Task: estimate the r2SCAN result for Pd substituting for V in MgV2O4 (I41/amd) (1 in 8) (remark: doubtful: the cells may differ in a second way, such as a distortion that only some of them made, so their differences needn't come from the stated change).
Answer: density of electronic states g(E) within roughly 0.4 eV on either side of the Fermi level 0.371 states/eV per atom

Q: What does HSE06 give for a (001)-oriented surface of MnPt6Ni5 (P2/m) (d_slab = 6.5 Å)?
A: The magnetic moment is 1.05 μB/atom.

Task: estimate the r²SCAN+D3(BJ)-ATM result for a (100)-oriented surface of ZrPd7As2 (I4/mmm) (d_slab = 8.1 Å).
Answer: workfunction 4.53 eV

Q: What does LDA give for a Zn_i^× center in Zn4SeTe3 (P-43m) (32-atom simulation cell, with respect to the elemental phases) (remark: doubtful: it includes the strain energy of another functional's geometry)?
A: The defect formation energy is 2.18 eV.

Task: estimate the PBEsol result for a V_S^× center (next to 6 Mg) in MgSnS2 (Pmmm) (24-atom simulation cell, with respect to the elemental phases).
Answer: defect formation energy 4.18 eV

Task: estimate the HISS+SOC result for Ba6RuPtPd8Au8 (P2).
Answer: density of electronic states g(E) within roughly 0.4 eV on either side of the Fermi level 0.261 states/eV per atom

Task: estimate the r2SCAN result for a Ba_i^× center in Ba2Pt6BSb (R-3m) (30-atom simulation cell, with respect to the elemental phases).
Answer: defect formation energy 1.17 eV

Task: estimate the optB88-vdW result for a Ta_Ti center (site 1 of 2) in Ti (C2/m) (1 out of 36).
Answer: density of electronic states g(E) within roughly 0.4 eV on either side of the Fermi level 1.473 states/eV per atom

Task: estimate the LDA result for Co5Si3 (Cmmm).
Answer: calculated band gap 0.00 eV

Q: What does HSE06 give for an Al_Ga^× center (site 3 of 3) in InGa3Al3Sb7 (Imm2) (supercell of 28 atoms)?
A: The calculated width of the largest electronic gap close to E_F is 1.195 eV and the calculated ε(lowest unoccupied) − ε(highest occupied) is 1.195 eV.

Task: estimate the OFR2 result for a Sb_i^× center in ScSb (P6_3/mmc) (supercell of 32 atoms).
Answer: density of electronic states g(E) within roughly 0.4 eV on either side of the Fermi level 0.295 states/eV per atom

Task: estimate the PBEsol result for a (10-10)-oriented surface of WCo (P6_3/mmc) (d_slab = 4.1 Å).
Answer: density of electronic states g(E) within roughly 0.2 eV on either side of the Fermi level 1.477 states/eV per atom

Q: What does r2SCAN give for a (110)-oriented slab of Fe4Ge (roughly 9 Å in thickness, outermost Fe sites occupied by Os)?
A: The magnetic moment is 1.72 μB/atom.

Q: What does HSE06 give for a (110)-oriented slab of MgCu5 (thickness ≈ 10 Å, indexed as {311} in the underlying cubic cell, Au substituted for the outermost Cu)?
A: The calculated band gap is 0.00 eV.

Q: What does HSE06 give for TaRu3Co2Al4 (Amm2)?
A: The density of electronic states g(E) within roughly 0.2 eV on either side of the Fermi level is 0.228 states/eV per atom and the electron spin polarization in an energy window around E_F is 4.64 %.

Q: What does rev-vdW-DF2 give for a S_Se^× center (site 2 of 4) in PtSSe (P3m1) (36-atom simulation cell, with respect to the elemental phases)?
A: The defect formation energy is -0.21 eV.

Task: estimate the HISS result for a V_Pt^× center (site 2 of 4) in Sc2Pt9Zn (P4/mmm) (supercell of 24 atoms).
Answer: density of electronic states g(E) within roughly 0.4 eV on either side of the Fermi level 0.489 states/eV per atom

Task: estimate the PBEsol result for a Ge_i^× center in Ge2STe (R3m) (28-atom simulation cell, with respect to the elemental phases) (remark: doubtful).
Answer: defect formation energy 2.01 eV

Q: What does r²SCAN+rVV10 give for a H_i^× center in Au7Bi (Fm-3m) (Au-rich environment, 32 atoms per supercell)?
A: The defect formation energy is 0.74 eV.

Q: What does PBEsol give for a (0001)-oriented surface of Ni2Se3 (R-3c) (d_slab = 13.0 Å)?
A: The workfunction is 5.09 eV.

Q: What does PBEsol give for a Ti_Bi center in YCd2BiO6 (R3) (1 out of 4)?
A: The ΔE_sub is -4.66 eV.

Task: estimate the HSE06+D3(BJ) result for a V_Zr^× center in HfZrPtTe6 (P3m1) (36-atom simulation cell, with respect to the elemental phases) (remark: doubtful: it includes the strain energy of another functional's geometry).
Answer: defect formation energy 5.51 eV

Q: What does r2SCAN give for a V_Ni^× center in CaNiCuSi2 (I-4m2) (supercell of 25 atoms)?
A: The average outward relaxation of the first-neighbor shell around the defect is 0.068 Å and the greatest distance moved by any host atom is 0.109 Å.

Q: What does optB88-vdW give for NbWMo2C2 (P21) (remark: doubtful: it includes the strain energy of another functional's geometry)?
A: The heat of formation is -0.27 eV atom⁻¹.

Q: What does r2SCAN give for Zn substituting for Cd (site 2 of 6) in CdO (P3m1) (1 in 24)?
A: The unit cell dimension a is 3.602 Å, the c-axis length is 17.18 Å, the average distance from the impurity site to the 4 nearest atoms is 2.000 Å and the per-atom volume change ΔV/V_0 is -1.331 %.

Task: estimate the HSE12s result for a Ti_Ir^× center in HfTiIr4Zn2 (P4/mmm) (supercell of 32 atoms).
Answer: density of electronic states g(E) within roughly 0.4 eV on either side of the Fermi level 0.147 states/eV per atom

Task: estimate the LDA result for TaTe3 (P2_1/m).
Answer: calculated ε(lowest unoccupied) − ε(highest occupied) 0.000 eV

Q: What does r2SCAN give for the (100) surface of LaPdGeP (P4/nmm) (8.3 Å film)?
A: The E_surf is 1.18 J/m^2.

Task: estimate the HISS result for a neutral Cr vacancy in a sheet of Cr2PdTe6 (36-atom cell) (remark: doubtful: this k-mesh is coarse for a metal).
Answer: workfunction 5.48 eV

Task: estimate the r2SCAN result for the (110) surface of Rb3TaSe2Po2 (Fmm2) (12.7 Å film).
Answer: E_surf 0.18 J/m^2

Q: What does v2-sregTM give for a (110)-oriented slab of ScPt2In (roughly 7 Å in thickness, outermost In sites occupied by Cd)?
A: The density of electronic states g(E) within roughly 0.2 eV on either side of the Fermi level is 0.353 states/eV per atom.

Task: estimate the r2SCAN result for a (101)-oriented surface of Cu2ZnI4 (I-42m) (d_slab = 21.3 Å).
Answer: E_surf 0.12 J/m^2